Computed values

| formula | case | method | remark | result |
|---|---|---|---|---|
| La-substituted polar orthorhombic Hf$_{0.5}$Zr$_{0.5}$O$_2$ with La on 6.25% of cation sites and 1.56% of the O sites vacant to compensate it | film orientation (111), biaxial strain -3%, one Hf$_{15}$Zr$_{15}$La$_2$O$_{63}$ SQS, switching path: uniform, via Pbcm, oxygen through the cation planes | r2SCAN+rVV10 | - | mean displacement of the anion sublattice relative to the cation sublattice 0.645 angstrom; path-averaged effective charge of an anion -2.03 e |
| diamond(111), with one H on each top C atom | band of the antisymmetric C-H stretch of CH3 bonded to Si (6 modes per cell) at the reacting site after the step C-H* + SiMe3(NMe2) → C-SiMe3* + HNMe2, 0.9 nm² cell | r2SCAN+rVV10 | the product may have lower forms | intensity-weighted band centre (harmonic) 3084 cm-1; anharmonic frequency (Morse estimate) 2955 cm-1; harmonic frequency with H replaced by D 2278 cm-1 |